DFT results

Cu2ScAlO4 (space group P-3m1, No. 164); PBE; enthalpy of formation -2.14 eV/atom
MnFe2Pt (space group P-6m2); PBE (remark: doubtful); enthalpy of formation 0.05 eV/atom
FeAu7 (space group Fm-3m, No. 225); PBEsol (remark: not the ground state); enthalpy of formation 0.12 eV/atom
Mn3Co2PtGe6 (space group Cmmm, No. 65); optB88-vdW (remark: doubtful: it includes the strain energy of another functional's geometry); enthalpy of formation -0.04 eV/atom